Formula	System	Theory	Remark	Result
Si–H bond-breaking reaction of silicon with HCl in aqueous media (cluster model: Si(SiH<sub>3</sub>)<sub>3</sub>–H)	3 extra explicit H2O, [preassociated etchant] = 1 M, direct route, no adduct	ωB97M-V/C-PCM//B3LYP-D4	this method missed its lab check	G<sub>rel</sub> of the reactant complex (RC) at 25 °C, with the infinitely separated reactants set to zero 35.2 kJ mol⁻¹; Gibbs energy of the activated complex minus that of the isolated reactants at 25 °C (Si–Cl formation and Si–H rupture with transfer of hydrogen) 106.7 kJ mol⁻¹; relative free energy of the product complex (PC) at 25 °C, with the sum of the isolated reactants set to zero -19.2 kJ mol⁻¹
Si(NH<sub>2</sub>)<sub>2</sub>F-NH<sub>2</sub> + H2O reaction in aqueous solution (Si–N cleavage, silicon nitride cluster model)	extra explicit H2O: 3, medium: pure water, mechanism: associative	ωB97M-V/SMD//B3LYP-D4	this method missed its lab check	G<sub>rel</sub> of the reactant complex (RC) at 25 °C, with the infinitely separated reactants set to zero 18.5 kJ mol⁻¹; Gibbs free energy of the first transition state (Si-O bond formation) relative to the separated reactants at 25 °C 43.1 kJ mol⁻¹; G<sub>rel</sub> of the 1st intermediate (adduct, T = 25 °C, referenced to separated reactants) 42.5 kJ mol⁻¹; relative Gibbs energy of TS2 (3 H transfers, 25 °C, separated reactants = 0) 67.4 kJ mol⁻¹; ΔG(IM2) relative to isolated reactants (adduct, T = 25 °C) -25.5 kJ mol⁻¹; Gibbs free energy of TS3 (Si-N bond cleavage) relative to the separated reactants at 25 °C -0.9 kJ mol⁻¹
Si-N cleavage reaction in silicon nitride wet etching by aqueous H<sub>2</sub>PO<sub>4</sub>⁻ (model cluster Si(OH)<sub>3</sub>-N(SiH<sub>3</sub>)<sub>2</sub>)	with 3 extra explicit water molecules and 1 M etchant, via an associative route	LC-ωPBE-D3(BJ)/SMD//B3LYP-D4	this method missed its lab check	G<sub>rel</sub> of the reactant complex (RC) at 25 °C, with the infinitely separated reactants set to zero 8.4 kJ mol⁻¹; Gibbs free energy of the first transition state (Si-O bond formation) relative to the separated reactants at 25 °C 36.4 kJ mol⁻¹; G<sub>rel</sub> of the 1st intermediate (adduct, T = 25 °C, referenced to separated reactants) 33.1 kJ mol⁻¹; Gibbs free energy of the second transition state (H transfer) relative to the separated reactants at 25 °C 60.0 kJ mol⁻¹; ΔG(IM2) relative to isolated reactants (adduct, T = 25 °C) 23.5 kJ mol⁻¹; Gibbs free energy of TS3 (Si-N bond cleavage) relative to the separated reactants at 25 °C 27.1 kJ mol⁻¹
Si–Si bond oxidation in Si(SiH<sub>3</sub>)<sub>2</sub>F-SiH<sub>3</sub> (Si cluster model) by aqueous HO<sub>2</sub>⁻	microsolvated by 3 additional H2O, c(etchant) = 1 mol/L, oxidation in multiple steps	r2SCAN-D4/SMD//B3LYP-D4	this method missed its lab check	G<sub>rel</sub> of the reactant complex (RC) at 25 °C, with the infinitely separated reactants set to zero 21.4 kJ mol⁻¹; G<sub>rel</sub> of the 1st intermediate (adduct, T = 25 °C, referenced to separated reactants) 17.6 kJ mol⁻¹; Gibbs energy of the second transition state relative to the separated reactants (Si-O forms and Si-O breaks, 25 °C) 23.3 kJ/mol; Gibbs energy of the second intermediate relative to the separated reactants (with the bond whole, 25 °C) 11.3 kJ/mol; Gibbs energy of the third transition state relative to the separated reactants (Si-O forms and Si-O breaks, 25 °C) 18.0 kJ/mol; ΔG(INT3, adduct) vs. separated reactants at 25 °C -26.8 kJ mol⁻¹
aqueous wet-etch step in which two HF together break the Si-O bond of the SiO<sub>2</sub> model SiF<sub>3</sub>-OSi(OH)<sub>3</sub>	3 additional explicit water molecules, 1 M preassociated etchant, associative pathway	ωB97M-V/SMD//B3LYP-D4	this method missed its lab check	G<sub>rel</sub> of the reactant complex (RC) at 25 °C, with the infinitely separated reactants set to zero 20.6 kJ mol⁻¹; first transition-state free energy with respect to infinitely separated reactants (silicon–fluorine bond formation and hydrogen transfer, 25 °C) 39.1 kJ mol⁻¹; G<sub>rel</sub> of the 1st intermediate (adduct, T = 25 °C, referenced to separated reactants) -0.4 kJ mol⁻¹; G<sub>rel</sub> of the second TS (H transfer and Si–F bond formation, 25 °C, zero at the isolated reactants) 31.4 kJ mol⁻¹; ΔG(IM2) relative to isolated reactants (adduct, T = 25 °C) 1.1 kJ mol⁻¹; TS3 free energy referenced to the free reactants (H transfer, 25 °C) 6.5 kJ mol⁻¹
F⁻-induced Si–N bond scission in Si(OH)F<sub>2</sub>-NHSiH<sub>3</sub> (a cluster representing silicon nitride) in water	with 3 extra explicit water molecules and 1 M etchant, via an associative route	r2SCAN-D4/SMD//B3LYP-D4	this method missed its lab check	G<sub>rel</sub> of the reactant complex (RC) at 25 °C, with the infinitely separated reactants set to zero 4.9 kJ mol⁻¹; G(TS1) − ΣG(isolated reactants) at 25 °C (Si–O bond formation and 2 H transfers) 28.4 kJ mol⁻¹; G<sub>rel</sub> of the 1st intermediate (adduct, T = 25 °C, referenced to separated reactants) 13.1 kJ mol⁻¹; relative Gibbs energy of TS2 (2 H transfers, 25 °C, separated reactants = 0) 21.0 kJ mol⁻¹; ΔG(IM2) relative to isolated reactants (adduct, T = 25 °C) -3.6 kJ mol⁻¹; relative Gibbs energy of the third transition state (Si-F bond formation, 25 °C, separated reactants = 0) 36.7 kJ mol⁻¹
the aqueous cleavage of the Si-Si bond of SiH2(OH)-SiH2SiH3 (a cluster model of silicon) by F⁻	3 further explicit waters, etchant at 1 mol/L, associative path	ωB97M-V/SMD//B3LYP-D4	this method missed its lab check	G<sub>rel</sub> of the reactant complex (RC) at 25 °C, with the infinitely separated reactants set to zero 19.7 kJ mol⁻¹; Gibbs free energy of the first transition state (Si-F bond formation) relative to the separated reactants at 25 °C 45.1 kJ mol⁻¹; G<sub>rel</sub> of the 1st intermediate (adduct, T = 25 °C, referenced to separated reactants) 31.4 kJ mol⁻¹; Gibbs energy change from the separated reactants to transition state 2 (Si–Si bond scission) at 25 °C 45.2 kJ mol⁻¹; relative Gibbs energy ΔG of INT2 (bond cleaved, incoming group bound to the central atom, 25 °C, separated reactants as zero) 30.5 kJ mol⁻¹; TS3 free energy referenced to the free reactants (H transfer, 25 °C) 31.6 kJ mol⁻¹
aqueous cleavage of the Ti-N bond of Ti(NH2)3-NHTi(NH2)3 (a cluster model of a nitrogen-rich nitride of Ti) by H3PO4	extra explicit waters: 3, etchant: 1 M, path: new group binds to the metal first	ωB97M-V/C-PCM//B3LYP-D4	this method missed its lab check; includes the metal's uptake of water; the metal may hold too few waters; forms with a further bridge, which can be much lower, were left out	G<sub>rel</sub> of the reactant complex (RC) at 25 °C, with the infinitely separated reactants set to zero -345.4 kJ mol⁻¹; G<sub>rel</sub> of the intermediate after coordination of a new non-water ligand to the metal and before bond cleavage (25 °C, reference: separated reactants) -427.9 kJ mol⁻¹; relative free energy of the product complex (PC) at 25 °C, with the sum of the isolated reactants set to zero -503.8 kJ mol⁻¹
Si(OSiH<sub>3</sub>)<sub>2</sub>F–OSiH<sub>3</sub> + H2O (aqueous Si–O cleavage assisted by HF, SiO<sub>2</sub> cluster model)	with 3 extra explicit water molecules and 1 M etchant, via an associative route	ωB97M-V/C-PCM//B3LYP-D4	this method missed its lab check	G<sub>rel</sub> of the reactant complex (RC) at 25 °C, with the infinitely separated reactants set to zero 38.8 kJ mol⁻¹; Gibbs free energy of the first transition state (Si-O bond formation) relative to the separated reactants at 25 °C 62.5 kJ mol⁻¹; ΔG<sub>IM</sub> relative to the sum of the isolated reactants (adduct intermediate, T = 25 °C) 56.7 kJ mol⁻¹; free energy at 25 °C of the transition state TS2 for Si–O cleavage with 3-fold H transfer relative to the reactants at infinite separation 81.7 kJ mol⁻¹; relative free energy of the product complex (PC) at 25 °C, with the sum of the isolated reactants set to zero 50.1 kJ mol⁻¹
Ge–H bond-breaking reaction of Ge(GeH<sub>3</sub>)<sub>2</sub>(SiH<sub>3</sub>)–H, a cluster model for SiGe, with OH⁻(aq)	adduct-free direct pathway, 1 M etchant, 3 added explicit waters	r2SCAN-D4/SMD//B3LYP-D4	this method missed its lab check	G<sub>rel</sub> of the reactant complex (RC) at 25 °C, with the infinitely separated reactants set to zero 31.9 kJ mol⁻¹; relative Gibbs energy ΔG of the intermediate (bond cleaved, incoming group bound to the central atom, 25 °C, separated reactants as zero) 112.1 kJ mol⁻¹; Gibbs free energy of the second transition state (H transfer) relative to the separated reactants at 25 °C 107.6 kJ mol⁻¹; relative free energy of the product complex (PC) at 25 °C, with the sum of the isolated reactants set to zero 17.3 kJ mol⁻¹
aqueous oxidation of the Si-H bond of Si(OSiH3)3-H (a cluster model of silicon's native oxide) by HOCl	microsolvated by 3 additional H2O, c(etchant) = 1 mol/L, oxidation in multiple steps	r2SCAN-D4/SMD//B3LYP-D4	this method missed its lab check	G<sub>rel</sub> of the reactant complex (RC) at 25 °C, with the infinitely separated reactants set to zero 34.6 kJ mol⁻¹; ΔG<sub>IM</sub> relative to the sum of the isolated reactants (adduct intermediate, T = 25 °C) 62.5 kJ mol⁻¹; Gibbs energy of the second transition state relative to the separated reactants (H-O forms, Si-H breaks and O-Cl breaks, 25 °C) 68.9 kJ/mol; relative free energy of the product complex (PC) at 25 °C, with the sum of the isolated reactants set to zero -366.8 kJ mol⁻¹
aqueous cleavage of the Si-O bond of SiH2(OSiH3)-OSiH3 (a cluster model of hydrogen silsesquioxane) by acid hydrolysis with H3O⁺	with 3 extra explicit water molecules and 1 M etchant, via an associative route	PBE0-D3(BJ)/SMD//B3LYP-D4	this method missed its lab check; probably too high, as the hydronium must stay beside the bond	G<sub>rel</sub> of the reactant complex (RC) at 25 °C, with the infinitely separated reactants set to zero 36.7 kJ mol⁻¹; first transition-state free energy with respect to infinitely separated reactants (silicon–oxygen bond formation and hydrogen transfer, 25 °C) 78.1 kJ mol⁻¹; ΔG<sub>IM</sub> relative to the sum of the isolated reactants (adduct intermediate, T = 25 °C) 69.5 kJ mol⁻¹; ΔG(TS2, Si–O cleavage + H transfer) vs. separated reactants at 25 °C 79.6 kJ mol⁻¹; relative free energy of the product complex (PC) at 25 °C, with the sum of the isolated reactants set to zero 45.6 kJ mol⁻¹
H<sub>2</sub>O<sub>2</sub>-mediated oxidation of the Ge–Ge bond of Ge(SiH<sub>3</sub>)<sub>2</sub>(OH)-GeH<sub>3</sub> (a molecular model of SiGe) in water	3 additional explicit water molecules, 1 M etchant, single-step oxidation	ωB97M-V/C-PCM//B3LYP-D4	this method missed its lab check	G<sub>rel</sub> of the reactant complex (RC) at 25 °C, with the infinitely separated reactants set to zero 22.2 kJ mol⁻¹; relative free energy of the product complex (PC) at 25 °C, with the sum of the isolated reactants set to zero -343.4 kJ mol⁻¹
aqueous reaction of HF with the Al-silicate model cluster [Al(OH)<sub>3</sub>-OSi(OH)<sub>3</sub>]⁻ to break the Al-O bond	extra explicit waters: 3, etchant: 1 M, path: new group binds to the metal first	LC-ωPBE-D3(BJ)/SMD//B3LYP-D4	this method missed its lab check; includes the metal's uptake of water; the metal may hold too few waters; forms with a further bridge, which can be much lower, were left out	G<sub>rel</sub> of the reactant complex (RC) at 25 °C, with the infinitely separated reactants set to zero -4.7 kJ mol⁻¹; Gibbs free energy of the first transition state (Al-F bond formation) relative to the separated reactants at 25 °C 30.3 kJ mol⁻¹; relative free energy ΔG of IM1 at 25 °C (bond still intact, new ligand other than water at the metal centre, separated reactants taken as zero) -37.2 kJ mol⁻¹; relative Gibbs energy of TS2 (2 H transfers, 25 °C, separated reactants = 0) 27.0 kJ mol⁻¹; free energy of intermediate 2, with the bond unbroken and a new non-aqua ligand on the metal centre, relative to the isolated reactants at 25 °C 6.1 kJ mol⁻¹; relative free energy of the product complex (PC) at 25 °C, with the sum of the isolated reactants set to zero -14.5 kJ mol⁻¹
breaking of the silicon-silicon bond in Si(SiH<sub>3</sub>)F<sub>2</sub>-SiH<sub>3</sub> (a molecular model of silicon) by HF under aqueous conditions	with 4 extra explicit water molecules and 1 M etchant, via an associative route	PBE0-D3(BJ)/SMD//B3LYP-D4	this method missed its lab check	G<sub>rel</sub> of the reactant complex (RC) at 25 °C, with the infinitely separated reactants set to zero 28.3 kJ mol⁻¹; first transition-state free energy with respect to infinitely separated reactants (silicon–fluorine bond formation and hydrogen transfer, 25 °C) 29.9 kJ mol⁻¹; ΔG<sub>IM</sub> relative to the sum of the isolated reactants (adduct intermediate, T = 25 °C) 18.3 kJ mol⁻¹; Gibbs free energy change from the separate reactants to transition state 2 (Si–Si bond rupture with 2 H transfers) at 25 °C 74.4 kJ mol⁻¹; relative free energy of the product complex (PC) at 25 °C, with the sum of the isolated reactants set to zero -78.9 kJ mol⁻¹
the aqueous oxidation of the Ge-Si bond of Ge(SiH3)(OH)2-SiH3 (a cluster model of SiGe) by H2O2	3 further explicit waters, etchant at 1 mol/L, multistep oxidation	PBE0-D3(BJ)/SMD//B3LYP-D4	this method missed its lab check	G<sub>rel</sub> of the reactant complex (RC) at 25 °C, with the infinitely separated reactants set to zero 13.0 kJ mol⁻¹; G(TS1) − ΣG(isolated reactants) at 25 °C (Si–O bond formation and 2 H transfers) 75.5 kJ mol⁻¹; Gibbs free energy of the first intermediate (bond intact) relative to the separated reactants at 25 °C 79.2 kJ mol⁻¹; ΔG(isolated reactants → transition state 2) for cleavage of the Ge–Si bond at 25 °C 79.8 kJ mol⁻¹; free-energy change at 25 °C from the separated reactants to the second intermediate (in which the bond is broken and the site left vacant) 41.3 kJ mol⁻¹; Gibbs energy of the third transition state relative to the separated reactants (Ge-O forms, O-O breaks and 2 H transfers, 25 °C) 72.0 kJ/mol
Al–N bond cleavage in Al(OH)<sub>2</sub>(H<sub>2</sub>O)-NHAl(OH)<sub>2</sub>(H<sub>2</sub>O) (a cluster model of AlN) by HF<sub>2</sub>⁻ in aqueous solution	extra explicit waters: 3, etchant: 1 M, path: new group binds to the metal first	ωB97M-V/C-PCM//B3LYP-D4	this method missed its lab check; includes the metal's uptake of water; the metal may hold too few waters; forms with a further bridge, which can be much lower, were left out	G<sub>rel</sub> of the reactant complex (RC) at 25 °C, with the infinitely separated reactants set to zero 0.3 kJ mol⁻¹; Gibbs free energy of the first transition state (Al-F bond formation) relative to the separated reactants at 25 °C 27.3 kJ mol⁻¹; relative free energy ΔG of IM1 at 25 °C (bond still intact, new ligand other than water at the metal centre, separated reactants taken as zero) -39.3 kJ mol⁻¹; free energy of the second transition state (formation of the Al–F bond) relative to the isolated reactants at 25 °C 9.4 kJ mol⁻¹; free energy of intermediate 2, with the bond unbroken and a new non-aqua ligand on the metal centre, relative to the isolated reactants at 25 °C -71.8 kJ mol⁻¹; Gibbs free energy of TS3 (Al-N bond cleavage) relative to the separated reactants at 25 °C -38.6 kJ mol⁻¹
breaking of the Si–C bond in Si(OH)F<sub>2</sub>-CH<sub>2</sub>SiH<sub>3</sub> (model cluster for SiC or SiCO) by aqueous HF	with 3 extra explicit water molecules and 1 M etchant, via an associative route	DLPNO-CCSD(T)/CBS//B3LYP-D4 plus ωB97M-V/SMD solvation	this method missed its lab check	G<sub>rel</sub> of the reactant complex (RC) at 25 °C, with the infinitely separated reactants set to zero 25.0 kJ mol⁻¹; G(TS1) − ΣG(isolated reactants) at 25 °C (Si–F bond formation and 2 H transfers) 56.0 kJ mol⁻¹; ΔG<sub>IM</sub> relative to the sum of the isolated reactants (adduct intermediate, T = 25 °C) 26.8 kJ mol⁻¹; G(TS2) − ΣG(isolated reactants) for Si–C bond breaking with H transfer at 25 °C 156.4 kJ mol⁻¹; relative free energy of the product complex (PC) at 25 °C, with the sum of the isolated reactants set to zero -49.5 kJ mol⁻¹
cleavage by OH⁻ in water of the Si–N bond of a corner Si(NH<sub>2</sub>)-NH unit in the silicon nitride cage cluster Si<sub>4</sub>(NH)<sub>6</sub> with its remaining corners capped by H	with 3 extra explicit water molecules and 1 M etchant, via an associative route	r2SCAN-D4/SMD//B3LYP-D4	this method missed its lab check	G<sub>rel</sub> of the reactant complex (RC) at 25 °C, with the infinitely separated reactants set to zero 20.2 kJ mol⁻¹; Gibbs free energy of the first transition state (Si-O bond formation) relative to the separated reactants at 25 °C 48.4 kJ mol⁻¹; ΔG<sub>IM</sub> relative to the sum of the isolated reactants (adduct intermediate, T = 25 °C) 19.9 kJ mol⁻¹; ΔG(TS2, Si–N cleavage + H transfer) vs. separated reactants at 25 °C 25.1 kJ mol⁻¹; relative free energy of the product complex (PC) at 25 °C, with the sum of the isolated reactants set to zero -101.1 kJ mol⁻¹
the aqueous cleavage of the Si-Cl bond of Si(SiH3)3-Cl (a cluster model of silicon after a halogen's etch) by acid hydrolysis with H3O⁺	3 further explicit waters, etchant at 1 mol/L, associative path	DLPNO-CCSD(T)/CBS//B3LYP-D4 plus ωB97M-V/SMD solvation	this method missed its lab check; probably too high, as the hydronium must stay beside the bond	G<sub>rel</sub> of the reactant complex (RC) at 25 °C, with the infinitely separated reactants set to zero 37.4 kJ mol⁻¹; ΔG<sub>IM</sub> relative to the sum of the isolated reactants (adduct intermediate, T = 25 °C) 71.2 kJ mol⁻¹; ΔG(TS2, Si–Cl cleavage + H transfer) vs. separated reactants at 25 °C 92.9 kJ mol⁻¹; relative free energy of the product complex (PC) at 25 °C, with the sum of the isolated reactants set to zero 71.0 kJ mol⁻¹
HF<sub>2</sub>⁻-induced Si–Si cleavage of Si(SiH<sub>3</sub>)<sub>2</sub>(OH)-SiH<sub>3</sub> in water (cluster model for Si)	with 4 extra explicit water molecules and 1 M etchant, via an associative route	r2SCAN-D4/SMD//B3LYP-D4	this method missed its lab check	G<sub>rel</sub> of the reactant complex (RC) at 25 °C, with the infinitely separated reactants set to zero 14.0 kJ mol⁻¹; G(TS1) − ΣG(isolated reactants) at 25 °C (Si–F bond formation and 2 H transfers) 48.4 kJ mol⁻¹; G<sub>rel</sub> of the 1st intermediate (adduct, T = 25 °C, referenced to separated reactants) 44.5 kJ mol⁻¹; relative Gibbs energy ΔG of INT2 (bond cleaved, incoming group bound to the central atom, 25 °C, separated reactants as zero) 68.4 kJ mol⁻¹; ΔG(separated reactants → TS3) at 25 °C with 2 H transfers in TS3 66.6 kJ mol⁻¹; relative free energy of the product complex (PC) at 25 °C, with the sum of the isolated reactants set to zero -74.9 kJ mol⁻¹
the aqueous cleavage of the B-O bond of [BF2(OH)-OH]⁻ by HF	3 further explicit waters, etchant at 1 mol/L, dissociative path	LC-ωPBE-D3(BJ)/SMD//B3LYP-D4	this method missed its lab check	G<sub>rel</sub> of the reactant complex (RC) at 25 °C, with the infinitely separated reactants set to zero 10.0 kJ mol⁻¹; Gibbs free energy of the intermediate (bond cleaved, nothing in its place) relative to the separated reactants at 25 °C 63.9 kJ mol⁻¹; relative free energy of the product complex (PC) at 25 °C, with the sum of the isolated reactants set to zero -5.5 kJ mol⁻¹
the aqueous cleavage of the Ga-N bond of Ga(OH)2(H2O)-NHGa(OH)2(H2O) (a cluster model of GaN) by water	3 further explicit waters, in pure water, hydrolysis	PBE0-D3(BJ)/SMD//B3LYP-D4	this method missed its lab check; includes the metal's uptake of water; the metal may hold too few waters; forms with a further bridge, which can be much lower, were left out	G<sub>rel</sub> of the reactant complex (RC) at 25 °C, with the infinitely separated reactants set to zero -17.8 kJ mol⁻¹; activation free energy ΔG‡ for breaking the Ga-N bond at 25 °C (referenced to infinitely separated reactants) 49.1 kJ mol⁻¹; relative free energy of the product complex (PC) at 25 °C, with the sum of the isolated reactants set to zero -31.1 kJ mol⁻¹
Si–F bond cleavage in Si(OH)<sub>3</sub>-F via acid hydrolysis with H<sub>3</sub>O⁺ in water	with 3 extra explicit water molecules and 1 M etchant, via an associative route	ωB97M-V/C-PCM//B3LYP-D4	this method missed its lab check; probably too high, as the hydronium must stay beside the bond	G<sub>rel</sub> of the reactant complex (RC) at 25 °C, with the infinitely separated reactants set to zero 35.2 kJ mol⁻¹; Gibbs free energy of the first transition state (Si-O bond formation) relative to the separated reactants at 25 °C 67.3 kJ mol⁻¹; ΔG<sub>IM</sub> relative to the sum of the isolated reactants (adduct intermediate, T = 25 °C) 69.0 kJ mol⁻¹; free energy at 25 °C of the transition state TS2 for Si–F cleavage with 2-fold H transfer relative to the reactants at infinite separation 103.9 kJ mol⁻¹; relative free energy of the product complex (PC) at 25 °C, with the sum of the isolated reactants set to zero 67.9 kJ mol⁻¹